Calculated properties

r2SCAN meta-GGA run on ZnMgO₂ (R3̄m, no. 166) (remark: doubtful: it includes the strain energy of another functional's geometry) finished: energy relative to the Cmmm phase (form 1) = -32.92 meV atom⁻¹
DFT-LDA run on 2H delafossite GaCuO₂ (remark: doubtful: it includes the strain energy of another functional's geometry) finished: energy relative to the Cmmm phase (form 1) = -266.0 meV atom⁻¹